Simulation summary

LAK on r2SCAN geometries run on amorphous In-Zn-O with In:Zn = 1:5, Zn atom (bonded to 4 O; 3.39 Å from the defect) at an O vacancy (charge 0; the missing O was bonded to 1 In and 3 Zn; nearest metals In at 2.1 Å, Zn at 2.2 Å, Zn at 2.5 Å, Zn at 2.7 Å and Zn at 3.1 Å) (remark: such values missed their lab check; a learned potential made the glass; it may ionize in a larger cell; the sign means little, as η is near 1) finished: quadrupole coupling C_Q of ⁶⁷Zn = 16.8 MHz
LAK on r2SCAN geometries run on amorphous Ga-Zn-O with Ga:Zn = 1:5, Zn atom (bonded to 4 O; 3.16 Å from the defect) at an O vacancy with one H 2.4 Å away (charge -1; as H on metal; the missing O was bonded to 4 Zn; the metals nearest to the vacant site are Zn at 1.6 Å, Zn at 1.6 Å, Zn at 1.8 Å, Zn at 2.3 Å and Zn at 3.2 Å) (remark: such values missed their lab check; a learned potential made the glass; the structure isn't a minimum in HSE06; it may ionize in a larger cell; metals trap two of the electrons, and in HSE06 such forms are almost never as stable as charge +1) finished: quadrupole coupling C_Q of ⁶⁷Zn = 17.5 MHz
r2SCAN with semicore states run on amorphous In-Zn-O with In:Zn = 2:1, Zn atom (bonded to 5 O at 1.92 to 2.27 Å), defect-free, melt-quenched sample 4 (remark: such values missed their lab check; a learned potential made the glass) finished: quadrupole coupling C_Q of ⁶⁷Zn = -25.1 MHz
LAK on r2SCAN geometries run on amorphous In-Zn oxide (In:Zn = 1:3), Zn atom (bonded to 4 O; 4.00 Å from the defect) at an O vacancy (charge 0; the missing O was bonded to 2 In and 1 Zn; nearest metals In at 2.0 Å, In at 2.1 Å, Zn at 2.6 Å, Zn at 2.8 Å and Zn at 3.4 Å) (remark: such values missed their lab check; a learned potential made the glass; it may ionize in a larger cell) finished: quadrupole coupling C_Q of ⁶⁷Zn = 16.7 MHz
DFT (r2SCAN) run on amorphous In-Ga-Zn oxide (In:Ga:Zn = 1:1:4), Zn atom (bonded to 4 O; 3.38 Å from the defect) at an O vacancy holding one H (charge -1; as H on metal; the missing O was bonded to 1 Ga and 2 Zn; nearest metals Zn at 1.4 Å, Ga at 1.8 Å, Zn at 2.0 Å, Zn at 3.4 Å and In at 3.6 Å) (remark: such values missed their lab check; a learned potential made the glass; it may ionize in a larger cell; metals trap two of the electrons, and in HSE06 such forms are almost never as stable as charge +1; the sign means little, as η is near 1) finished: quadrupole coupling C_Q of ⁶⁷Zn = -14.4 MHz, field-gradient asymmetry η = 0.90
LAK on r2SCAN geometries run on amorphous Ga-Zn-O with Ga:Zn = 2:1, Zn atom (bonded to 4 O; 3.87 Å from the defect) at interstitial H (charge -1; as H on metal; nearest metals Ga at 1.5 Å, Zn at 2.2 Å, Ga at 2.7 Å, Ga at 3.2 Å and Zn at 3.7 Å) (remark: such values missed their lab check; a learned potential made the glass; usually not the lowest form at this charge) finished: quadrupole coupling C_Q of ⁶⁷Zn = 34.2 MHz
r2SCAN with semicore states run on amorphous In-Zn-O with In:Zn = 1:2, Zn atom (bonded to 4 O at 1.93 to 2.00 Å), defect-free, melt-quenched sample 7 (remark: such values missed their lab check; a learned potential made the glass) finished: quadrupole coupling C_Q of ⁶⁷Zn = 25.1 MHz
DFT (r2SCAN) run on amorphous Ga-Zn oxide (Ga:Zn = 1:2), Zn atom (bonded to 4 O; 3.95 Å from the defect) at interstitial H (charge -1; as a hydroxyl; nearest metals Zn at 2.4 Å, Ga at 2.6 Å, Zn at 2.6 Å, Ga at 2.6 Å and Zn at 3.0 Å) (remark: such values missed their lab check; a learned potential made the glass; metals trap two of the electrons, and in HSE06 such forms are almost never as stable as charge +1) finished: quadrupole coupling C_Q of ⁶⁷Zn = -37.3 MHz, field-gradient asymmetry η = 0.67
DFT (r2SCAN) run on amorphous In-Ga-Zn-O (In:Ga:Zn = 1:3:6), Zn atom (bonded to 4 O; 3.72 Å from the defect) at an O vacancy holding one H (charge -1; as H on metal; the missing O was bonded to 1 Ga and 3 Zn; nearest metals Zn at 1.5 Å, Ga at 1.7 Å, Zn at 2.0 Å, Zn at 2.3 Å and Ga at 3.5 Å) (remark: such values missed their lab check; a learned potential made the glass; metals trap two of the electrons, and in HSE06 such forms are almost never as stable as charge +1) finished: quadrupole coupling C_Q of ⁶⁷Zn = 25.3 MHz, field-gradient asymmetry η = 0.24
LAK on r2SCAN geometries run on amorphous Ga-Zn-O with Ga:Zn = 1:1, Zn atom (bonded to 4 O; 2.61 Å from the defect) at an O vacancy holding two H (charge +2; as one H on metal and a hydroxyl; the missing O was bonded to 2 Ga and 1 Zn; nearest metals Ga at 1.8 Å, Zn at 2.2 Å, Ga at 2.9 Å, Zn at 3.1 Å and Ga at 3.2 Å) (remark: such values missed their lab check; a learned potential made the glass) finished: quadrupole coupling C_Q of ⁶⁷Zn = 28.4 MHz
DFT (r2SCAN) run on amorphous In-Ga-Zn-O (In:Ga:Zn = 2:1:3), Zn atom (bonded to 4 O; 3.55 Å from the defect) at an O vacancy holding one H (charge -1; as H on metal; the missing O was bonded to 2 In and 2 Zn; nearest metals Zn at 1.5 Å, In at 1.7 Å, Zn at 2.1 Å, In at 2.5 Å and In at 3.5 Å) (remark: such values missed their lab check; a learned potential made the glass; it may ionize in a larger cell; metals trap two of the electrons, and in HSE06 such forms are almost never as stable as charge +1) finished: quadrupole coupling C_Q of ⁶⁷Zn = 26.3 MHz, field-gradient asymmetry η = 0.77
LAK on r2SCAN geometries run on amorphous In-Ga-Zn-O (In:Ga:Zn = 1:1:2), Zn atom (bonded to 4 O; 3.47 Å from the defect) at an O vacancy holding one H (charge -1; as H on metal; the missing O was bonded to 2 In and 2 Zn; nearest metals Zn at 1.9 Å, In at 2.1 Å, Zn at 2.7 Å, In at 3.0 Å and Ga at 3.2 Å) (remark: such values missed their lab check; a learned potential made the glass; metals trap two of the electrons, and in HSE06 such forms are almost never as stable as charge +1) finished: quadrupole coupling C_Q of ⁶⁷Zn = -30.6 MHz
DFT (r2SCAN) run on amorphous In-Ga-Zn-O (In:Ga:Zn = 1:4:1), Zn atom (with a share of the trapped electrons; neighbours O at 1.92, 1.99 and 2.04 Å; nearest metal Zn at 2.51 Å; 1.68 Å from the defect) at an O vacancy (charge 0; the missing O was bonded to 1 In, 1 Ga and 2 Zn; nearest metals Zn at 1.7 Å, In at 1.7 Å, Zn at 1.8 Å, Ga at 2.4 Å and Ga at 3.6 Å) (remark: such values missed their lab check; a learned potential made the glass) finished: quadrupole coupling C_Q of ⁶⁷Zn = 14.6 MHz, field-gradient asymmetry η = 0.75
LAK on r2SCAN geometries run on amorphous In-Ga-Zn-O (In:Ga:Zn = 4:2:3), Zn atom (bonded to 4 O; 2.72 Å from the defect) at an O vacancy (charge +2; the missing O was bonded to 1 In, 1 Ga and 1 Zn; nearest metals In at 2.3 Å, Zn at 2.7 Å, Zn at 2.7 Å, Ga at 3.2 Å and Ga at 3.4 Å) (remark: such values missed their lab check; a learned potential made the glass; includes a lasting rearrangement of the glass) finished: quadrupole coupling C_Q of ⁶⁷Zn = -38.2 MHz
LAK on r2SCAN geometries run on a-InGaZnO₄ (cooling rate 3 K/ps), Zn atom (bonded to 5 O; to 4 O without the defect; 3.72 Å from the defect) at an O vacancy (charge +2; the missing O was bonded to 2 In and 1 Ga; nearest metals In at 2.0 Å, Ga at 2.1 Å, Ga at 2.5 Å, In at 2.7 Å and Ga at 3.3 Å) (remark: such values missed their lab check; a learned potential made the glass) finished: quadrupole coupling C_Q of ⁶⁷Zn = 15.3 MHz
HSE06 on r2SCAN geometries run on amorphous In-Ga-Zn-O (In:Ga:Zn = 2:3:1), Zn atom (bonded to 4 O; 2.80 Å from the defect) at an O vacancy (charge 0; the missing O was bonded to 1 In, 2 Ga and 1 Zn; nearest metals In at 1.6 Å, Ga at 1.7 Å, Ga at 2.3 Å, Zn at 2.8 Å and Ga at 3.4 Å) (remark: such values missed their lab check; a learned potential made the glass) finished: quadrupole coupling C_Q of ⁶⁷Zn = 39.5 MHz
LAK on r2SCAN geometries run on amorphous In-Zn-O with In:Zn = 1:1, Zn atom (bonded to 4 O at 1.85 to 2.03 Å), defect-free, melt-quenched sample 7 (remark: such values missed their lab check; a learned potential made the glass) finished: quadrupole coupling C_Q of ⁶⁷Zn = -25.3 MHz
LAK on r2SCAN geometries run on amorphous In-Ga-Zn-O (In:Ga:Zn = 3:1:1), Zn atom (bonded to 5 O; 3.29 Å from the defect) at an O vacancy with one H 2.2 Å away (charge -1; as H on metal; the missing O was bonded to 2 In and 1 Zn; the metals nearest to the vacant site are In at 1.6 Å, Zn at 1.7 Å, In at 2.4 Å, Ga at 3.3 Å and In at 3.5 Å) (remark: such values missed their lab check; a learned potential made the glass; it may ionize in a larger cell; metals trap two of the electrons, and in HSE06 such forms are almost never as stable as charge +1) finished: quadrupole coupling C_Q of ⁶⁷Zn = 19.1 MHz
HSE06 on r2SCAN geometries run on amorphous In-Ga-Zn oxide (In:Ga:Zn = 1:2:1), Zn atom (bonded to 4 O; 3.81 Å from the defect) at an O vacancy (charge 0; the missing O was bonded to 1 In and 2 Ga; nearest metals Ga at 1.5 Å, Ga at 1.8 Å, In at 2.9 Å, In at 2.9 Å and Zn at 3.2 Å) (remark: such values missed their lab check; a learned potential made the glass) finished: quadrupole coupling C_Q of ⁶⁷Zn = -16.2 MHz
LAK on r2SCAN geometries run on amorphous In-Zn oxide (In:Zn = 5:1), Zn atom (bonded to 4 O at 1.92 to 2.06 Å), defect-free, quenched sample 6 (remark: such values missed their lab check; a learned potential made the glass) finished: quadrupole coupling C_Q of ⁶⁷Zn = -22.5 MHz
DFT (r2SCAN) run on amorphous In-Ga-Zn-O (In:Ga:Zn = 5:1:3), Zn atom (neighbours O at 1.95, 1.95 and 2.03 Å; H at 1.63 Å; nearest metal Zn at 2.70 Å; 1.63 Å from the defect) at an O vacancy holding one H (charge +1; as H on metal; the missing O was bonded to 2 In and 2 Zn; nearest metals Zn at 1.9 Å, Zn at 2.0 Å, In at 2.2 Å, In at 2.4 Å and Ga at 3.3 Å) (remark: such values missed their lab check; a learned potential made the glass) finished: quadrupole coupling C_Q of ⁶⁷Zn = -17.2 MHz, field-gradient asymmetry η = 0.64
r2SCAN with semicore states run on amorphous In-Ga-Zn-O (In:Ga:Zn = 4:1:1), Zn atom (bonded to 4 O at 1.95 to 2.07 Å), defect-free, melt-quenched sample 5 (remark: such values missed their lab check; a learned potential made the glass) finished: quadrupole coupling C_Q of ⁶⁷Zn = 27.5 MHz